DFT results

| Compound | System | Functional | Remark | Initial-state Zn 1s binding-energy shift (relative to its element's mean in the defect-free film) [eV] | Initial-state Zn 1s binding-energy shift (relative to the same atom without the defect) [eV] |
|---|---|---|---|---|---|
| amorphous InGaZnO4 with a low mass density of 5.53 g cm⁻³ | Zn atom (bonded to 4 O; to 5 O without the defect; 3.37 Å from the defect) at an O vacancy holding two H (charge 0; as two H on metals; the missing O was bonded to 1 Ga and 2 Zn; nearest metals Zn at 1.7 Å, Ga at 2.2 Å, Zn at 2.6 Å, Zn at 3.3 Å and Ga at 3.7 Å) | r²SCAN | not checked against measurements; a learned potential made the glass; includes a lasting rearrangement of the glass; with the core hole its sign may differ | 0.02 | 0.02 |
| amorphous In-Ga-Zn oxide (In:Ga:Zn = 1:1:4) | Zn atom (bonded to 4 O; 2.28 Å from the defect) at an O vacancy holding two H (charge +2; as one H on metal and a hydroxyl; the missing O was bonded to 4 Zn; nearest metals Zn at 2.0 Å, Zn at 2.3 Å, Zn at 2.3 Å, Zn at 2.3 Å and Zn at 3.5 Å) | r²SCAN | not checked against measurements; a learned potential made the glass; without the cell's charged background, about 0.2 eV higher per unit of positive charge; with the core hole its sign may differ | 0.60 | 0.61 |
| amorphous indium zinc oxide with an atomic In:Zn ratio of 1:3 | Zn atom (bonded to 4 O; 3.02 Å from the defect) at an O vacancy (charge 0; the missing O was bonded to 1 In and 3 Zn; nearest metals Zn at 1.7 Å, In at 1.9 Å, Zn at 1.9 Å, Zn at 2.2 Å and Zn at 3.0 Å) | r²SCAN | not checked against measurements; a learned potential made the glass; it may ionize in a larger cell; with the core hole its sign may differ | 0.03 | -0.07 |
| amorphous Ga-Zn oxide (Ga:Zn = 1:5) | Zn atom (bonded to 3 O; to 4 O without the defect; 2.26 Å from the defect) at an O vacancy (charge +2; the missing O was bonded to 4 Zn; nearest metals Zn at 2.3 Å, Zn at 2.7 Å, Zn at 2.8 Å, Zn at 3.4 Å and Zn at 3.7 Å) | r²SCAN | not checked against measurements; a learned potential made the glass; without the cell's charged background, about 0.2 eV higher per unit of positive charge; with the core hole its sign may differ | 1.23 | 1.21 |
| amorphous In-Ga-Zn-O (In:Ga:Zn = 2:1:2) | Zn atom (bonded to 4 O; 3.22 Å from the defect) at interstitial H (charge -1; as H on metal; nearest metals In at 1.8 Å, Zn at 1.8 Å, In at 3.0 Å, Zn at 3.1 Å and Zn at 3.2 Å) | r²SCAN | not checked against measurements; a learned potential made the glass; usually not the lowest form at this charge; without the cell's charged background, about 0.2 eV higher per unit of positive charge; with the core hole its sign may differ | 0.01 | 0.04 |
| amorphous In-Ga-Zn-O (In:Ga:Zn = 4:1:1) | Zn atom (bonded to 5 O; to 4 O without the defect; 2.46 Å from the defect) at interstitial H (charge -1; as a hydroxyl; nearest metals Zn at 2.5 Å, In at 2.8 Å, In at 2.8 Å, Ga at 3.0 Å and Ga at 3.1 Å) | r²SCAN | not checked against measurements; a learned potential made the glass; it may ionize in a larger cell; metals trap two of the electrons, and in HSE06 such forms are almost never as stable as charge +1; without the cell's charged background, about 0.2 eV higher per unit of positive charge; with the core hole its sign may differ | -0.22 | 0.06 |
| amorphous indium zinc oxide with an atomic In:Zn ratio of 2:1 | Zn atom (bonded to 4 O; to 5 O without the defect; 3.62 Å from the defect) at interstitial H (charge -1; as H on metal; nearest metals Zn at 1.6 Å, In at 2.1 Å, In at 3.1 Å, In at 3.6 Å and Zn at 3.6 Å) | r²SCAN | not checked against measurements; a learned potential made the glass; usually not the lowest form at this charge; without the cell's charged background, about 0.2 eV higher per unit of positive charge; with the core hole its sign may differ | 0.01 | 0.11 |
| amorphous indium zinc oxide with an atomic In:Zn ratio of 1:5 | Zn atom (bonded to 4 O; 2.39 Å from the defect) at interstitial H (charge +1; as a hydroxyl; nearest metals Zn at 2.3 Å, Zn at 2.4 Å, Zn at 2.4 Å, Zn at 2.5 Å and Zn at 2.9 Å) | r²SCAN | not checked against measurements; a learned potential made the glass; includes a lasting rearrangement of the glass; without the cell's charged background, about 0.2 eV higher per unit of positive charge; with the core hole its sign may differ | -0.04 | -0.04 |
| amorphous indium zinc oxide with an atomic In:Zn ratio of 1:1 | Zn atom (neighbours O at 1.95, 1.96, 2.05 and 2.18 Å; H at 1.83 Å; nearest metal Zn at 2.76 Å; 1.83 Å from the defect) at an O vacancy holding one H (charge -1; as H on metal; the missing O was bonded to 3 In and 1 Zn; nearest metals In at 1.7 Å, In at 2.3 Å, In at 2.5 Å, In at 2.5 Å and Zn at 3.5 Å) | r²SCAN | not checked against measurements; a learned potential made the glass; it may ionize in a larger cell; metals trap two of the electrons, and in HSE06 such forms are almost never as stable as charge +1; without the cell's charged background, about 0.2 eV higher per unit of positive charge; with the core hole its sign may differ | 0.15 | 0.21 |
| amorphous In-Ga-Zn-O (In:Ga:Zn = 5:1:6) | Zn atom (bonded to 4 O; 3.78 Å from the defect) at interstitial H (charge -1; as a hydroxyl; nearest metals Zn at 2.3 Å, In at 2.6 Å, In at 2.8 Å, Zn at 2.9 Å and In at 2.9 Å) | r²SCAN | not checked against measurements; a learned potential made the glass; it may ionize in a larger cell; metals trap two of the electrons, and in HSE06 such forms are almost never as stable as charge +1; without the cell's charged background, about 0.2 eV higher per unit of positive charge; with the core hole its sign may differ | -0.03 | 0.12 |
| amorphous indium zinc oxide with an atomic In:Zn ratio of 5:1 | Zn atom (bonded to 4 O; 2.80 Å from the defect) at interstitial H (charge -1; as H on metal; nearest metals In at 1.9 Å, In at 1.9 Å, Zn at 2.8 Å, Zn at 2.9 Å and In at 3.1 Å) | r²SCAN | not checked against measurements; a learned potential made the glass; usually not the lowest form at this charge; includes a lasting rearrangement of the glass; without the cell's charged background, about 0.2 eV higher per unit of positive charge; with the core hole its sign may differ | 0.04 | -0.14 |
| amorphous indium zinc oxide with an atomic In:Zn ratio of 1:2 | Zn atom (neighbours O at 1.91, 1.92 and 1.96 Å; H at 1.78 Å; nearest metal In at 2.97 Å; 1.78 Å from the defect) at an O vacancy holding two H (charge 0; as two H on metals; the missing O was bonded to 2 In and 2 Zn; nearest metals Zn at 1.9 Å, In at 2.1 Å, In at 2.2 Å, Zn at 3.0 Å and Zn at 3.3 Å) | r²SCAN | not checked against measurements; a learned potential made the glass; with the core hole its sign may differ | 0.55 | 0.59 |
| amorphous In-Ga-Zn-O (In:Ga:Zn = 4:2:3) | Zn atom (with a share of the trapped electrons; neighbours O at 1.98, 2.04 and 2.06 Å; nearest metal In at 2.61 Å; 3.67 Å from the defect) at an O vacancy holding one H (charge -1; as H on metal; the missing O was bonded to 3 In and 1 Zn; nearest metals In at 2.2 Å, In at 2.2 Å, Zn at 2.3 Å, In at 2.3 Å and Ga at 3.2 Å) | r²SCAN | not checked against measurements; a learned potential made the glass; it may ionize in a larger cell; metals trap two of the electrons, and in HSE06 such forms are almost never as stable as charge +1; without the cell's charged background, about 0.2 eV higher per unit of positive charge; with the core hole its sign may differ | 0.50 | 0.21 |
| amorphous In-Ga-Zn-O (In:Ga:Zn = 1:3:6) | Zn atom (neighbours O at 1.90, 1.93, 2.10 and 2.19 Å; nearest metal Zn at 2.66 Å; 3.9 Å from the defect) at interstitial H (charge +1; as a hydroxyl; nearest metals Zn at 2.5 Å, In at 2.5 Å, Zn at 2.8 Å, In at 2.8 Å and Zn at 2.8 Å) | r²SCAN | not checked against measurements; a learned potential made the glass; without the cell's charged background, about 0.2 eV higher per unit of positive charge; with the core hole its sign may differ | 0.70 | 0.82 |
| amorphous In-Ga-Zn-O (In:Ga:Zn = 1:1:2) | Zn atom (bonded to 4 O; 3.93 Å from the defect) at an O vacancy (charge 0; the missing O was bonded to 1 In, 1 Ga and 2 Zn; nearest metals Ga at 1.7 Å, Zn at 1.7 Å, In at 1.8 Å, Zn at 2.3 Å and In at 3.4 Å) | r²SCAN | not checked against measurements; a learned potential made the glass; with the core hole its sign may differ | -0.38 | -0.07 |
| amorphous gallium zinc oxide with an atomic Ga:Zn ratio of 1:1 | Zn atom (with a share of the trapped electrons; neighbours O at 1.93, 2.08 and 2.14 Å; nearest metal Ga at 2.41 Å; 3.67 Å from the defect) at interstitial H (charge -1; as a hydroxyl; nearest metals Ga at 2.4 Å, Zn at 2.4 Å, Ga at 2.7 Å, Ga at 2.8 Å and Ga at 2.8 Å) | r²SCAN | not checked against measurements; a learned potential made the glass; metals trap two of the electrons, and in HSE06 such forms are almost never as stable as charge +1; includes a lasting rearrangement of the glass; without the cell's charged background, about 0.2 eV higher per unit of positive charge; with the core hole its sign may differ | 0.20 | 0.21 |
| amorphous gallium zinc oxide with an atomic Ga:Zn ratio of 2:1 | Zn atom (neighbours O at 1.90, 1.90 and 1.94 Å; nearest metal Zn at 2.97 Å; 2.58 Å from the defect) at an O vacancy (charge +2; the missing O was bonded to 2 Ga and 1 Zn; nearest metals Zn at 2.6 Å, Ga at 2.9 Å, Ga at 3.0 Å, Ga at 3.1 Å and Ga at 3.2 Å) | r²SCAN | not checked against measurements; a learned potential made the glass; without the cell's charged background, about 0.2 eV higher per unit of positive charge; with the core hole its sign may differ | 0.56 | 0.79 |